With PBEsol on r²SCAN+rVV10 geometries, we obtain for a vacuum-separated Hf<sub>0.5</sub>Zr<sub>0.5</sub>O<sub>2</sub> (100) slab containing 8 cation planes and constructed from the tetragonal structure (space group P42/nmc) (indices for lattice parameters 3.6, 3.6 and 5.2 Å, cation planes alternately Hf and Zr, ε<sub>biaxial</sub> = -3%, pristine surfaces) (remark: not checked against measurements; the film left that phase as it relaxed, and what it became depends on the search) a magnitude of the vacuum-level offset between the two faces of 0.00 eV.